At the r2SCAN+rVV10 level, the reaction O-Ti(OtBu)3* + H2O → O-Ti(OH)(OtBu)2* + tBuOH (co-reactant's ligand exchange; following O-H* + Ti(OtBu)4 → O-Ti(OtBu)3* + tBuOH; the grafted Ti is bonded to one O of the surface) on α-cristobalite SiO2(101) slab with 4.9 single Si–OH groups per square nanometer of surface (1.63 nm² supercell) shows a Ti-O distance at the transition state (a bond that the reaction forms) of 2.13 Å, a H-O distance at the transition state (a bond that the reaction forms, shorter of two) of 1.13 Å, a H-O distance at the transition state (a bond that the reaction forms, longer of two) of 1.49 Å, a O-H distance at the transition state (a bond that the reaction breaks, shorter of two) of 1.03 Å, a O-H distance at the transition state (a bond that the reaction breaks, longer of two) of 1.30 Å and a Ti-O distance at the transition state (a bond that the reaction breaks) of 2.09 Å.